Simulation summary

Q: What does r2SCAN give for ZrPtZn2 in Fm-3m?
A: The volumetric mass density is 11.11 g/cm³, the energy relative to competing phases is 114 meV per atom, the atomization energy per atom is 4.17 eV atom⁻¹ and the electronic DOS g(E_F) is 0.32 per eV per atom.

Task: estimate the PBE result for GdO in Fm-3m.
Answer: B_0 132 GPa

Q: What does HSE06 give for LiNb(BO3)2 in R-3?
A: The E_form is -2.53 eV atom⁻¹.

Q: What does G0W0 from r2SCAN, before the exciton give for Cs2SiH2Br4 in I4/mmm?
A: The calculated E_g (G0W0, no excitonic correction) is 6.40 eV.

Q: What does r2SCAN+rVV10 give for Sr4O2TeSe in P4mm?
A: The cell volume per atom is 25.6 Å³/atom.

Q: What does r2SCAN give for Tl2Ca8O9 in R-3m?
A: The calculated minimum direct band gap is 2.29 eV.

Task: estimate the PBEsol result for BiPa4Te3 in Im-3m.
Answer: E_form -0.53 eV atom⁻¹

Q: What does r2SCAN+U give for SrNiTeO6 in P312?
A: The magnetic moment per atom is 0.00 μ_B/atom.

Q: What does PET-MAD corrected by r2SCAN give for AcVO4 in I4_1/amd (temperature: 1200)?
A: The difference between the highest and lowest linear thermal expansion coefficients along the crystallographic axes over 300–1200 K, from molecular dynamics with a DFT-corrected machine-learning potential is 8.9 ppm/K and the abs(mean α_L) over 300–1200 K is 3.4 ppm/K.

Task: estimate the PBE result for BaAl2 in P4/nmm.
Answer: magnetic moment per atom 0.00 μ_B/atom

Q: What does r2SCAN give for ScNiAs in R3m (spin-restricted)?
A: The volumetric mass density is 6.23 g/cm³, the atomization energy per atom is 4.91 eV atom⁻¹ and the electronic DOS g(E_F) is 0.035 per eV per atom.

Task: estimate the HSE06 result for Sc3SbTe3 in P21/m.
Answer: calculated minimum direct band gap 0.31 eV

Q: What does HSE06 give for WSeBr4 in I4?
A: The calculated electronic band gap is 2.07 eV.

Q: What does r2SCAN+U give for Li2CoO3 in C2/m?
A: The highest magnetic moment on any atom is 0.82 Bohr magnetons, the magnetisation μ_0M is 0.24 T, the Fermi-level spin polarization magnitude is 100 % and the ferromagnetic stabilization energy relative to the lowest competing magnetic order is 45.9 meV per magnetic atom.

Q: What does PBE give for Fe2Sn in Fd-3m?
A: The E_form is 0.16 eV atom⁻¹.

Q: What does r2SCAN give for Hf2Os5B2 in P4/mmm?
A: The magnetic moment per atom is 0.01 μ_B/atom.

Task: estimate the HSEsol result for RbAgSe2 in P4/mbm.
Answer: calculated electronic band gap 1.20 eV

Task: estimate the r2SCAN+rVV10 result for Ge(TeO3)2 in P21/c.
Answer: magnetic moment per atom 0.00 μ_B/atom

Task: estimate the r2SCAN result for Li2RhPb in R-3m.
Answer: cell volume per atom 16.5 Å³/atom

Task: estimate the r2SCAN+rVV10 result for BaCu2ThSe4 in C2/m.
Answer: volumetric mass density 6.49 g/cm³, energy relative to competing phases 22 meV per atom and atomization energy per atom 4.91 eV atom⁻¹

Task: estimate the r2SCAN result for Cs2RbSrBr5 in P2_1.
Answer: volumetric mass density 3.88 g/cm³ and atomization energy per atom 3.33 eV atom⁻¹

Measurements on CsI3 (orthorhombic, Pnma) find a formation enthalpy of -361 kJ/mol, or -0.935 eV/atom.
Task: estimate the PBE result for CsI3 in Cmcm.
Answer: E_form -0.83 eV atom⁻¹

Q: What does r2SCAN give for LiNi2Si2 in P4/nmm?
A: The cell volume per atom is 13.2 Å³/atom.

Task: estimate the HSE06 result for La2CeO5 in Pbam.
Answer: calculated minimum direct band gap 3.80 eV

Task: estimate the HSE06 result for BiCd2I7 in P-1.
Answer: calculated minimum direct band gap 3.08 eV

Task: estimate the r2SCAN result for AlSi2P5 in P2_1.
Answer: volumetric mass density 2.92 g/cm³, energy relative to competing phases 38 meV per atom and atomization energy per atom 4.00 eV atom⁻¹

Q: What does r2SCAN+D4 give for Li4BiSe2I3 in P3m1?
A: The magnetic moment per atom is 0.00 μ_B/atom.

Q: What does r2SCAN+rVV10 give for RbZn4As3 in P63/mmc?
A: The volumetric mass density is 5.30 g/cm³, the energy relative to competing phases is 32 meV per atom and the atomization energy per atom is 2.44 eV atom⁻¹.

Task: estimate the r2SCAN result for WFeP2 in P6_3/mmc (spin-restricted).
Answer: B_0 232 GPa

Q: What does r2SCAN+U give for Ba4CeMn3O12 in R-3m?
A: The volumetric mass density is 6.19 g/cm³ and the energy relative to competing phases is -9 meV per atom.

Task: estimate the r2SCAN result for ScTiGe in P4/nmm.
Answer: highest magnetic moment on any atom 0.67 Bohr magnetons, magnetisation μ_0M 0.11 T and Fermi-level spin polarization magnitude 33 %

Q: What does r2SCAN+U give for CrWF6 in I4/m?
A: The volumetric mass density is 4.93 g/cm³ and the energy relative to competing phases is 24 meV per atom.